DFT results

r2SCAN+rVV10 run on ZrSiO4 in the amorphous state, reaction Si-O + H2 → Si-H + H-O of one molecule with one Si-O bond, bare site, typical 1.67 Å Si–O bond with attacked Si (4 O) and leaving O (1 Si, 2 Zr, angles to the bond 126°, 129°) (remark: a learned potential made the glass) finished: Bader charge on the attacked Si atom = 3.23 e, atoms-in-molecules (AIM) net charge of the leaving oxygen = -1.52 e
r2SCAN+rVV10 run on amorphous Si52N56H16 (a model of Si-rich SiN:H at 13 at.% H concentration), reaction Si-N + HCl → Si-Cl + H-N of one molecule with one Si-N bond, at one 1.76 Å bond picked for a low transition state, with the attacked Si bonded to 3 N and 1 Si, and the leaving N to 3 Si at angles of 106° and 117° to the bond, at the transition state (remark: the glass is a bond-switching model; the highest of 2 saddles; the attacked bond doesn't fully break) finished: Bader charge on the attacked Si atom = 2.33 e, atoms-in-molecules (AIM) net charge of the leaving nitrogen = -2.18 e, partial charge (Bader) on the molecule's Cl = -0.55 e, transferred-H Bader charge = 0.42 e
r2SCAN+rVV10 run on organosilicate glass (SiCOH) with CH3/Si = 1/3 (Si30C10O55H30 model), reaction Si-CH3 + CH3OH → Si-OCH3 + CH4 of one molecule with one Si-CH3 bond, at one 1.83 Å bond picked as typical, with the attacked Si bonded to O at 1.61, O at 1.62, O at 1.64 and C at 1.83 Å, and the leaving C to 3 H and 1 Si at angles of 110°, 111° and 112° to the bond, in the product (remark: the glass is a bond-switching model) finished: Bader charge on the attacked Si atom = 3.26 e, partial charge (Bader) on the molecule's O = -1.39 e
r2SCAN+rVV10 run on amorphous Si4O5N2, reaction Si-N + HCl → Si-Cl + H-N of one molecule with one Si-N bond, at one 1.62 Å bond picked for a low transition state, with the attacked Si bonded to 4 N, and the leaving N to 2 Si at an angle of 142° to the bond, in the product (remark: a learned potential made the glass; the attacked bond doesn't fully break) finished: Bader charge on the attacked Si atom = 3.07 e, atoms-in-molecules (AIM) net charge of the leaving nitrogen = -1.96 e, partial charge (Bader) on the molecule's Cl = -0.75 e, transferred-H Bader charge = 0.44 e
r2SCAN+rVV10 run on amorphous SiO2 of low density, reaction Si-O + NH3 → Si-NH2 + H-O of one molecule with one Si-O bond, at one 1.63 Å bond picked as typical, with the attacked Si bonded to 4 O, and the leaving O to 2 Si at an angle of 136° to the bond, with the molecule beside it, before it reacts (remark: the glass is a bond-switching model) finished: Bader charge on the attacked Si atom = 3.26 e, atoms-in-molecules (AIM) net charge of the leaving oxygen = -1.63 e, partial charge (Bader) on the molecule's N = -1.28 e, transferred-H Bader charge = 0.46 e
r2SCAN+rVV10 run on Si42C10O64 model of amorphous silicon oxycarbide containing 9 at.% carbon and no hydrogen, reaction Si-O + CH3OH → Si-OCH3 + H-O of one molecule with one Si-O bond, at the top of the barrier, for one 1.67 Å bond picked for a low TS, first shell of attacked Si: 4 O, of leaving O: 2 Si, angle at that O: 158° (remark: the glass is a bond-switching model) finished: Bader charge on the attacked Si atom = 3.25 e, atoms-in-molecules (AIM) net charge of the leaving oxygen = -1.56 e, partial charge (Bader) on the molecule's O = -1.33 e, transferred-H Bader charge = 0.68 e
r2SCAN+rVV10 run on Si2N2O in the amorphous state, reaction Si-N + H2S → Si-SH + H-N of one molecule with one Si-N bond, at one 1.69 Å bond picked as typical, with the attacked Si bonded to 3 N and 1 O, and the leaving N to 3 Si at angles of 121° and 139° to the bond, in the product (remark: a learned potential made the glass; other bonds change too; the attacked bond doesn't fully break) finished: Bader charge on the attacked Si atom = 3.03 e, atoms-in-molecules (AIM) net charge of the leaving nitrogen = -2.10 e, partial charge (Bader) on the molecule's S = -0.77 e, transferred-H Bader charge = 0.48 e
r2SCAN+rVV10 run on a-SiCN:H (21 at.% H, Si46N32C26H28), reaction Si-H + HBr → Si-Br + H2 of one molecule with one Si-H bond, at one 1.5 Å bond picked as typical, with the attacked Si bonded to H at 1.50, C at 1.78, C at 1.82 and C at 1.97 Å, and the leaving H to 1 Si, in the product (remark: the glass is a bond-switching model) finished: Bader charge on the attacked Si atom = 2.74 e, partial charge (Bader) on the molecule's Br = -0.69 e
r2SCAN+rVV10 run on a-SiO2 with OH:Si = 1:6 (Si36O75H6 cell), reaction Si-OH + HBr → Si-Br + H2O of one molecule with one Si-OH bond, at one 1.62 Å bond picked for a low transition state, with the attacked Si bonded to 4 O, and the leaving O to 1 H and 1 Si at an angle of 124° to the bond, before the molecule comes (remark: the glass is a bond-switching model) finished: Bader charge on the attacked Si atom = 3.26 e, atoms-in-molecules (AIM) net charge of the leaving oxygen = -1.48 e
r2SCAN+rVV10 run on amorphous Si28B6P4O75 (BPSG, 3 B : 2 P : 14 Si), reaction Si-O + HBr → Si-Br + H-O of one molecule with one Si-O bond, unreacted host alone, at one 1.62 Å bond selected for a low saddle-point energy, between the attacked Si (bonded to 4 O) and the leaving O (bonded to 2 Si, bond angle 137°) (remark: the glass is a bond-switching model) finished: Bader charge on the attacked Si atom = 3.27 e, atoms-in-molecules (AIM) net charge of the leaving oxygen = -1.63 e
r2SCAN+rVV10 run on Si40C44H60 model of a-SiC:H at 42 at% H, reaction Si-CH3 + CH3OH → Si-OCH3 + CH4 of one molecule with one Si-CH3 bond, at one 1.87 Å bond picked for a low transition state, with the attacked Si bonded to 1 H and 3 C, and the leaving C to 3 H and 1 Si at angles of 107°, 112° and 114° to the bond, at the transition state (remark: the glass is a bond-switching model) finished: Bader charge on the attacked Si atom = 2.73 e, atoms-in-molecules (AIM) net charge of the leaving carbon = -0.59 e, partial charge (Bader) on the molecule's O = -1.30 e, transferred-H Bader charge = 0.51 e